First-principles data

Ti replacing Al at the coincidence interface between NiAl(110) and Ru(0001), areal solute density 1/0.93 nm⁻², commensurate 8:15 surface cells, θ = 30°, ε(Ru) = -0.2%, -2.2% by r²SCAN (remark: not checked against measurements; an idealized interface, with no sites tried inside the Ru) -> segregation energy from a substitutional site in bulk NiAl (negative if bound) (most stable site) -0.37 eV
near-interfacial In_i defect in an a-Al2O3/a-InGa3Zn2O8 stack, depth of 4.9 Å in amorphous Al2O3 from interface 2, 5 O neighbor(s) in charge state +3, 2 O neighbor(s) in charge state +1 by HISS (remark: one site in one model; one charge is only metastable; includes a wider rearrangement of the stack; the defect moves or rebonds away from this site; the same calculation in HSE06 missed its lab check) -> transition level above valence band of amorphous InGa3Zn2O8 (+3/+2) 3.89 eV
baddeleyite-type hafnia, Y_Hf–H_i complex, charge +1, spin 1/2, about C1 symmetry, nucleus: O with 2 Hf at 2.14 to 2.17 Å and 1 Y at 2.39 Å, with the most spin by HSE -> principal ¹⁷O hyperfine value (smallest in size) 75.3 MHz, principal ¹⁷O hyperfine value (middle in size) 75.8 MHz, principal ¹⁷O hyperfine value (largest in size) -282 MHz, core-polarization part of the isotropic ¹⁷O hyperfine coupling 101 MHz
TiSi2 (titanium disilicide) (space group #180), C40 crystal, stretched in the [2-1-10] direction, cell otherwise free to relax by r²SCAN -> transverse strain (perpendicular to the load and to [0001], at 15% tensile strain) -1.0 %, transverse strain (perpendicular to the load and to [0001], at 17.5% tensile strain) -1.0 %
VN (vanadium mononitride) (space group #187), vacancy-mediated Si diffusion, substitutional on the N site, paired with V_N by r²SCAN (remark: this method missed its lab check; a structure wasn't relaxed in its final electronic state; an upper bound) -> activation energy of diffusion at a fixed vacancy concentration 3.15 eV
La2O3(0001) (hexagonal phase, clean surface), C atom (bonded to H, 2 C and Hf; one of 5 alike) of intact adsorbed HfCp(NMe2)3, surface coverage 0.83 nm⁻² by r2SCAN ΔSCF on r2SCAN+rVV10 geometries (remark: not checked against measurements) -> initial-state part of the C 1s shift (relative to C bonded to H, 2 C and Hf in gaseous HfCp(NMe2)3) -0.08 eV
zinc-blende gallium antimonide (space group #216), K_Ga defect by DD-RSH-CAM -> distance from the K atom to its nearest neighbour, Sb (charge 0) 3.04 Å, displacement of the K atom from the lattice site (charge 0) 1.53 Å, distance from the K atom to its nearest neighbour, Sb (charge -2) 2.99 Å, displacement of the K atom from the lattice site (charge -2) 1.43 Å
amorphous In-Ga-O with In:Ga = 2:1, O atom (bonded to 3 In; 3.31 Å from the defect) at an O vacancy (charge 0; the missing O was bonded to 1 In and 2 Ga; nearest metals Ga at 1.5 Å, In at 2.1 Å, Ga at 2.1 Å, In at 3.0 Å and In at 3.5 Å) by LAK on r2SCAN geometries (remark: such values missed their lab check; a learned potential made the glass) -> quadrupole coupling C_Q of ¹⁷O 3.82 MHz
the reaction Si3H8* → SiH3SiH2* + SiH3* on Ru/Si-terminated CsCl-type RuSi(110) precovered with 3.1 PF3 per nm², 0.97 nm² cell by harmonic transition-state theory on RPBE//rev-vdW-DF2 (remark: an adsorbate has partly split; it may split as it lands; the saddle has no imaginary mode on a rigid slab; the barrier may be too low, as DFT didn't follow the whole path) -> log10 of the forward rate constant in s⁻¹ (200 °C) 1.5, log10 of the forward rate constant in s⁻¹ (300 °C) 3.4, log10 of the forward rate constant in s⁻¹ (400 °C) 4.7
Pt (space group Fm-3m), Os on Pt's site at the coherent twin boundary on (111) by PBEsol on r2SCAN geometries (remark: not checked against measurements; the reference site may not be converged) -> segregation energy (on the site nearest the fault plane, negative if bound) -0.030 eV
Ni2Al3 (space group #164), Ga impurity, rich limits from the elemental reference phases or the onset of spontaneous vacancy formation, neglecting secondary compound phases by PBEsol on r2SCAN geometries (remark: the same calculation in r2SCAN missed its lab check; this route is in doubt) -> equilibrium activation energy of diffusion by Ni vacancies, from its most stable site (Ni-rich) 6.97 eV, equilibrium activation energy of diffusion by Al vacancies, from its most stable site (Ni-rich) 2.67 eV, equilibrium activation energy of diffusion by Ni vacancies, from its most stable site (Al-rich) 3.06 eV, equilibrium activation energy of diffusion by Al vacancies, from its most stable site (Al-rich) 3.94 eV
Cl-passivated Si(111) (one Cl per top-layer Si), one impact of a neutral 25 eV Ar atom, impinging normally, impact parameters 1.72 Å (Cl, 2.1 Å above the top) and 1.72 Å (Si, at the top), slab 0 K, at the peak-force instant for the projectile by PBEsol on r2SCAN geometries (remark: not checked against measurements; one trajectory, not a mean) -> potential energy (relative to the slab at rest and the projectile far away) 12.03 eV
SiF4 on pristine cubic (bixbyite) Y2O3(111), coverage 0.52 per nm², reacted: split into SiF3 (on O and Y) and F (on Y), 1 Si-F bond opened by RPBE-D3//r2SCAN+rVV10 (remark: not checked against measurements; other products may be lower) -> reactive adsorption energy from the gas (negative if exothermic) -2.54 eV
third intermediate in the aqueous cleavage of the Ge-N bond of GeF3-NH2 (a cluster model of the oxidised surface of a nitride of Ge) by HF2⁻, 3 further explicit waters, etchant at 1 mol/L, associative path; at this point: adduct by ωB97M-V/SMD//B3LYP-D4 -> Ge-N Wiberg bond order (bond to the leaving group) 0.58, intrinsic atomic orbital charge on the central Ge 1.86 e, intrinsic atomic orbital charge on the leaving N -0.76 e, Ge-O Wiberg bond order (new bond) 0.79
Ta2Si (ditantalum silicide) (space group #140), freestanding 0.73-nm-thick (110)-oriented thin film, slab of 7 atomic layers cleaved to leave Ta 0.75 Å above the underlying Si plane on each face by PBEsol on rescaled r2SCAN geometries (remark: this method missed its lab check on elements' work functions) -> work function 4.10 eV
gaseous SiHCl2I, name: dichloroiodosilane by binary-encounter-Bethe (BEB) theory on G0W0 levels//ωB97X-D3(BJ) (remark: not checked against measurements) -> electron energy at the peak of the ionization cross section 62 eV
amorphous In-Zn-O with In:Zn = 2:1, In atom (bonded to 6 O; 3.67 Å from the defect) at interstitial H (charge +1; as a hydroxyl; nearest metals In at 2.6 Å, In at 2.7 Å, In at 2.8 Å, In at 2.9 Å and In at 3.0 Å) by r²SCAN (remark: not checked against measurements; a learned potential made the glass; without the cell's charged background, about 0.2 eV higher per unit of positive charge; with the core hole its sign may differ) -> initial-state In 1s binding-energy shift (relative to its element's mean in the defect-free film) 0.20 eV, initial-state In 1s binding-energy shift (relative to the same atom without the defect) 0.03 eV
amorphous Ga-Zn-O with Ga:Zn = 2:1, O atom (bonded to 2 Ga and 1 Zn; 1.65 Å from the defect) at interstitial H (charge -1; as a hydroxyl; nearest metals Ga at 2.5 Å, Zn at 2.5 Å, Ga at 2.5 Å, Ga at 2.7 Å and Ga at 2.8 Å) by r²SCAN (remark: such values missed their lab check; a learned potential made the glass; metals trap two of the electrons) -> quadrupole coupling C_Q of ¹⁷O -4.24 MHz, field-gradient asymmetry η 0.44
α-quartz silicon dioxide (space group #154), C_Si–F_O complex, total spin moment of 0 μB in the +1 charge state and 1 μB in the 0 charge state, with a metastable structure in the +1 charge state by HISS (remark: it has rearranged away from the named sites; such barriers missed their lab check, and real ones can be far lower) -> classical capture barrier from the configuration-coordinate curves (hole capture at charge 0) 1.05 eV, Marcus capture barrier (hole capture at charge 0) 1.10 eV
3C-SiC (space group F-43m), Mn on Si's site, neutral, 3 unpaired electrons by r²SCAN (remark: rough, as its electronic state depends on the k-points) -> distance from Mn to C (the 3 nearest C) 1.95 Å, distance from Mn to C (the 4th nearest C) 1.98 Å
amorphous InGaZnO_x (In/Ga/Zn molar ratio 2/1/3), Zn atom (bonded to 4 O; 3.33 Å from the defect) at an O vacancy holding one H (charge +1; as H on metal; the missing O was bonded to 2 In and 2 Zn; nearest metals Zn at 2.0 Å, In at 2.1 Å, In at 2.4 Å, Zn at 2.5 Å and Zn at 3.5 Å) by HSE06 on r2SCAN geometries (remark: such values missed their lab check; a learned potential made the glass) -> quadrupole coupling C_Q of ⁶⁷Zn 22.2 MHz
fluorinated (111) surface of cubic bixbyite In2O3, 10.1 F atoms/nm², etch step HCl(g) → Cl (on 1 In) + H (on 1 O) (HCl splitting its H-Cl bond, starting over In and O), A = 1.78 nm² per surface cell by RPBE//r2SCAN+rVV10 (remark: not checked against measurements; the surface has many forms, and lower ones may exist) -> adsorption energy before reaction (negative if bound) 0.20 eV, reaction energy (from the separated reactants to the product) -0.18 eV
clean TiN(100) surface, ordered monolayer of the alkyne C12H5F17 (R-C≡CH → RCC* + ½ H2, R = 1H,1H,2H,2H-perfluorodecyl), 3.74 molecules/nm², 2 per cell by rev-vdW-DF2 (remark: this kind of calculation missed its lab check; such tilts were far too large) -> mean tilt of the tails from the surface normal 21 degrees
amorphous In-Ga-O with In:Ga = 3:1, O atom (neighbours In at 2.12 Å (which has 5 O), In at 2.21 Å (5 O), In at 2.21 Å (6 O), In at 2.23 Å (6 O); 2.67 Å from the defect) at an O vacancy (charge 0; the missing O was bonded to 4 In; nearest metals In at 1.8 Å, In at 2.0 Å, In at 2.4 Å, In at 2.6 Å and In at 3.3 Å) by r²SCAN (remark: such values missed their lab check; a learned potential made the glass; it may ionize in a larger cell; the sign means little, as η is near 1) -> quadrupole coupling C_Q of ¹⁷O 1.26 MHz, field-gradient asymmetry η 0.93